PBEsol gives HfRuNiZn (space group Pmmm) a B0 of 190 GPa.
PET-OMat-S (machine-learned potential) gives Ca₂Mn₂CuNiAs₄ (space group I2₁2₁2₁) a B0 of 66 GPa.